DFT results

Formula; Space group; System; Method; Remark; Result
clean W(110); -; "reaction HfCp(NMe2)3 → C11H22HfN3* + H* (by C-H scission; HfCp(NMe2)3 = (cyclopentadienyl)tris(dimethylamido)hafnium) at a full inhibitor layer of acetic acid (bound by AcOH → C2H3O2* + ½ H2; 7.4 per nm²), less one molecule per cell,, in-plane cell area 1.48 nm², pressure of the gas 10 Pa"; transition-state theory on rev-vdW-DF2//r²SCAN+rVV10; "not checked against measurements; a product has no bond to the surface, and might desorb; with estimated vibrations"; log10 k_r (reverse reaction, k_r in s⁻¹) at 250 °C -1.4
Al₇N₈Sc; Cm, monoclinic; interstitial Fe atom (Feᵢ), ordered alloy; HSE06; "a lower state may be missing; less sure for a partly filled d or f shell; the host's gap may be too narrow; this method missed its lab check"; "(-/0) acceptor level above the valence band 5.05 eV; (-/0) acceptor level below the conduction band 0.33 eV"
C + V system (two neutral atoms in free space); -; energies in the center-of-mass system, classical scattering by the repulsive branch of the lowest state identified; scalar-relativistic CCSD(T); not checked against measurements; "σ_MT(E = 100 eV) 1.86 Å²; σ_MT(E = 300 eV) 1.08 Å²; σ_MT(E = 1000 eV) 0.479 Å²; σ_MT(E = 3000 eV) 0.191 Å²"
surface reaction MoO(OH)Br₂(ads) → MoOBr₂(ads) + OH(ads) on Mo/N-terminated β-Mo₂N(001); -; -; rev-vdW-DF2; this method missed its lab check; E_a from the adsorbed reactant 1.00 eV